Computed values

rev-vdW-DF2 gives adsorbed XeF<sub>2</sub> on the distorted bare c-TaN(100) surface (coverage 0.65 per nm², reacted: split into Xe (on Ta) and 2 × F (on Ta), 2 Xe-F bonds opened) (remark: the thin slab distorts; the surface is metastable, as it has a lower form) a closest bonding distance of adsorbate F to surface Ta of 1.93 Å.